DFT results

Compound & Space group & Method & Remark & Formation energy [eV per atom] \\
\hline
MnAuCoGe & F$\bar{4}$3m & r2SCAN-L & - & 0.14 \\
Mg3WAu12 & P4/mmm & TM & doubtful: it includes the strain energy of another functional's geometry & -0.06 \\
HfV$_3$In$_2$C$_2$ & P3m1 & GAM & doubtful: it includes the strain energy of another functional's geometry & -0.13 \\
Cu$_3$Rh$_2$PtNi$_2$ & Cm & r²SCAN & - & 0.02 \\
Ni$_4$CuAl$_3$ & Pmmm & SevenNet-0 (machine-learned potential) & - & -0.53 \\
MgAgZn$_2$Se$_4$ & P1 & optPBE-vdW & doubtful: it includes the strain energy of another functional's geometry & -0.62 \\
Ti$_6$TaAl$_5$ & P2/m & r²SCAN & - & -0.36 \\
Y$_6$Sc$_2$O & Fm$\bar{3}$m & MACE-MPA-0 (machine-learned potential) & - & -0.64 \\
V$_6$NiBi$_2$ & P$\bar{6}$2m & HSE06 & - & 0.24 \\
GeBi$_2$Se$_4$ & I$\bar{4}$m2 & r2SCAN+rVV10 & - & -0.25 \\
Nb$_3$Ru$_4$In & R$\bar{3}$m & PBEsol & - & -0.22 \\
KZn₄As₃ & P4/mmm & LDA & - & -0.25 \\